According to RPBE//rev-vdW-DF2, the reaction Si(CH3)2(OC(CH3)(CHC(CH3)(O)))* → acac* + Si(CH3)2* on Ru(0001) (acac: acetylacetonate) (remark: not checked against measurements) has a ΔE<sub>r</sub> (each adsorbed species calculated separately) of -0.13 eV.